{"compound": "Ba3MoO6", "space_group": "P21/c", "method": "HSE06", "calculated least direct gap [eV]": 3.65}